First-principles data

tetragonal CCa$_{4}$Nd$_{2}$OPb$_{2}$ in P4/mmm, #123, gap: HSE06, wavelength: 359, period: 100, width: 30, height: 150
functional: r²SCAN, with independent particles
index of refraction of the film at 359 nm: 2.89
k$_{film}$(359 nm): 2.55